Crystal  Functional  Remark  Result
MoSSe on ZrS2  r2SCAN+rVV10 with HSE06 band edges  this method failed a lab check: barrier for holes  band offset VBM(ZrS2) − VBM(MoSSe) -1.369 eV
ZrSeS/antimonene van der Waals heterostructure  r2SCAN+rVV10 with HSE06 band edges  unreliable, as it has next to no gap; this method failed a lab check: barrier for holes  band offset VBM(antimonene) − VBM(ZrSeS) 1.176 eV
HfSSe on CdI2  r2SCAN+rVV10 with HSE06 band edges  this method failed a lab check: barrier for holes  band offset VBM(CdI2) − VBM(HfSSe) -0.481 eV
PbFI/WSe2 van der Waals heterostructure  r2SCAN+rVV10 with HSE06 band edges  this method failed a lab check: barrier for holes  band offset VBM(WSe2) − VBM(PbFI) 1.719 eV